{"formula": "clean platinum (111) surface", "case": "ordered monolayer of the carboxylic acid C7H5F9O2 (R-COOH → RCOO* + ½ H2, R = 1H,1H,2H,2H-perfluorohexyl), 3.75 molecules per square nanometre, with 1 in the computational cell", "xc": "rev-vdW-DF2", "remark": "this kind of calculation missed its lab check; such changes were mostly too negative", "change in work function on coating [eV]": 0.02}
{"formula": "bare tetragonal SrTiO3(001), TiO2-ended", "case": "ordered monolayer of the amine C10H6F17N (R-NH2 → RNH2*, R = 1H,1H,2H,2H-perfluorodecyl), 3.3 molecules per square nanometre, with 1 in the computational cell", "xc": "BEEF-vdW on rev-vdW-DF2 geometries", "remark": "this kind of calculation missed its lab check; such changes were mostly too negative", "change in work function on coating (the step in the vacuum level, with no band bending) [eV]": -0.47}
{"formula": "bare Al(111)", "case": "ordered monolayer of the thiol C6HF5S (R-SH → RS* + ½ H2, R = pentafluorophenyl), 3.63 molecules per nm², 2 per cell", "xc": "rev-vdW-DF2", "remark": "this kind of calculation missed its lab check; such changes were mostly too negative; a thicker slab binds a little more weakly", "change in work function on coating [eV]": 0.88}
{"formula": "unfunctionalized AlN(101̄0)", "case": "ordered monolayer of the phosphonic acid C11H25O4P (R-PO(OH)2 → RPO3H* + H*, R = 11-hydroxyundecyl, H* on a surface anion), 3.24 molecules per square nanometre, with 1 in the computational cell", "xc": "rev-vdW-DF2", "remark": "this kind of calculation missed its lab check; such changes were mostly too negative; protons moved, so the layer isn't quite the equation's product", "change in work function on coating (the step in the vacuum level, with no band bending) [eV]": 1.24}